Simulation summary

Sn4C3Ge (P3m1) was studied in LDA, where its density of states within about 0.2 eV of the Fermi energy equals 0.168 states/eV per atom.
rutile RuO2 was studied in GGA-PBE, where its density of states within about 0.2 eV of the Fermi energy equals 0.572 states/eV per atom.
NbZrSr2O6 (P4/mmm) was studied in LAK, where its density of states within about 0.2 eV of the Fermi energy equals 0.228 states/eV per atom.
Mn2P (P-62m) (treated as non-magnetic) was studied in GGA-PBE, where its density of states within about 0.2 eV of the Fermi energy equals 1.127 states/eV per atom and its energy difference ΔE with respect to the ferromagnetically initialised state equals 152.2 meV per Mn atom.
hcp Li (P63/mmc) was studied in optB88-vdW, where its density of states within about 0.2 eV of the Fermi energy equals 0.486 states/eV per atom and its Fermi velocity averaged over the Fermi surface equals 7.951 10⁵ m/s.
TiW2GeSi5 (I4mm) (under biaxial strain of +3% in the (001) plane, other dimensions fixed) was studied in GGA-PBEsol, where its density of states within about 0.2 eV of the Fermi energy equals 0.258 states/eV per atom, its strain energy Es equals 34.16 meV per atom and its direction-averaged in-plane stress σip (positive for tension) equals 12.39 GPa.
MnCo2Fe3 (P-3m1) was studied in GGA-PBE, where its density of states within about 0.2 eV of the Fermi energy equals 0.898 states/eV per atom, its spin polarization near EF equals 38.36 % and its highest spin moment of any atom equals 2.664 Bohr magnetons.
Si4GeSn3 (Cmm2) (biaxial ε∥ = +0.8%, (001) plane) was studied in r²SCAN, where its density of states within about 0.2 eV of the Fermi energy equals 0.014 states/eV per atom, its strain energy Es equals 1.158 meV per atom and its direction-averaged in-plane stress σip (positive for tension) equals 0.948 GPa.
PdTe2 (P-3m1) was studied in WC, where its density of states within about 0.2 eV of the Fermi energy equals 0.480 states/eV per atom.
Sn2CuPdAg4 (Pm) (biaxial ε∥ = -1.5%, (001) plane) was studied in GGA-PBEsol, where its density of states within about 0.2 eV of the Fermi energy equals 0.305 states/eV per atom, its strain energy Es equals 3.084 meV per atom and its direction-averaged in-plane stress σip (positive for tension) equals -1.719 GPa.
C15 Pt2Na (at a pressure of 2.5 GPa) was studied in GGA-PBE, where its density of states within about 0.2 eV of the Fermi energy equals 0.400 states/eV per atom.
PtSrAs (P63/mmc) was studied in GGA-PBE, where its density of states within about 0.2 eV of the Fermi energy equals 0.646 states/eV per atom.
Within GGA-PBE, VLi2S2 (P-4m2) is found to have a density of states within about 0.2 eV of the Fermi energy of 0.400 states/eV per atom, a spin polarization near EF of 85.61 % and a highest spin moment of any atom of 2.445 Bohr magnetons.
Within LDA, In3NPAs (P3m1) is found to have a density of states within about 0.2 eV of the Fermi energy of 0.117 states/eV per atom.
AlGa (P4/mmm) was studied in rVV10, where its density of states within about 0.2 eV of the Fermi energy equals 0.400 states/eV per atom and its Fermi velocity averaged over the Fermi surface equals 14.47 10⁵ m/s.
VTaSe4 (Cmmm) (+1.5% uniaxial strain along [001], other dimensions held) was studied in GGA-PBE, where its density of states within about 0.2 eV of the Fermi energy equals 0.687 states/eV per atom, its spin polarization near EF equals 75.83 %, its highest spin moment of any atom equals 1.647 Bohr magnetons, its strain energy Es equals 1.275 meV per atom and its uniaxial stress (tension positive) equals 1.400 GPa.